| Compound | Case | Method | Remark | Result |
|---|---|---|---|---|
| polar Pca2₁ phase of Hf₀.₅Zr₀.₅O₂ with 6.25 cat.% Y and Cl on 3.12% of anion sites | stress-free, Hf₁₅Zr₁₅Y₂O₆₂Cl₂ SQS supercell, one configuration | r2SCAN+rVV10 | not checked against measurements | unit-cell edge length a 5.297 Å; lattice parameter b 5.092 Å; c-axis lattice constant 5.103 Å |
| sphalerite-structure GaN:(Li,Hf) with 12.5 at.% Li and 25 at.% Hf relative to all cations | stress-free, Ga₃₀Hf₁₂Li₆N₄₈ SQS supercell, one configuration | PBEsol | not checked against measurements | unit-cell edge length a 4.618 Å |
| halite-structure MgO with 2 Ti plus 4 Li on the Mg sublattice, 16 formula units per cell | minimum-energy configuration among those sampled, fully optimized, C2/m symmetry, a ≤ b ≤ c in pseudocubic notation | PBEsol | not checked against measurements | unit-cell edge length a 4.179 Å; b 4.179 Å; c lattice parameter 4.196 Å; volume per formula unit 18.32 Å³; maximum lattice angle deviation from 90° 0.1 deg |
| layered hexagonal ZnS doped with 41.7 cat% Cd, held flat | stress-free, Zn₂₈Cd₂₀S₄₈ SQS supercell, one configuration | LDA | not checked against measurements | unit-cell edge length a 4.077 Å; c-axis lattice constant 5.627 Å |
| SrHfO₃ (perovskite, 8 f.u.) with 1 Bi-for-Sr and 1 Na-for-Sr substitutions | lowest in energy of the configurations tested, no applied stress, space group Pm, referred to pseudocubic axes a ≤ b ≤ c | LDA | not checked against measurements; functionals give different space groups | unit-cell edge length a 4.022 Å; b 4.026 Å; c lattice parameter 4.026 Å; volume per formula unit 65.17 Å³; mean octahedron–anion–octahedron bond angle 153.6 deg; maximum lattice angle deviation from 90° 0.8 deg |
| Be+Si co-substituted rocksalt GaN (cation-site fractions: 8.33% Be, 8.33% Si) | stress-free, Ga₄₀Be₄Si₄N₄₈ SQS supercell, one configuration | r2SCAN | not checked against measurements | unit-cell edge length a 4.189 Å |
| BaZrO₃ perovskite with 2 Sc on Zr sites and 1 oxygen vacancy per 8 f.u. | most stable configuration found, relaxed to zero stress, Amm2, apc ≤ bpc ≤ cpc | LDA | not checked against measurements | unit-cell edge length a 4.129 Å; b 4.129 Å; c lattice parameter 4.137 Å; volume per formula unit 70.54 Å³; mean octahedron–anion–octahedron bond angle 169.4 deg; maximum lattice angle deviation from 90° 0.1 deg |
| Al₀.₇₅Sc₀.₂₅N with 6.25% cation-site Si doping compensated by 2.08% cation-site vacancies in the layered-hexagonal (h-BN-type) phase, layers held planar | εxx = εyy = -2% referred to the wurtzite phase's (0001) plane, one SQS realization, Al₃₂Sc₁₂Si₃N₄₈ | PBEsol | not checked against measurements | unit-cell edge length a 3.154 Å; c-axis lattice constant 4.592 Å |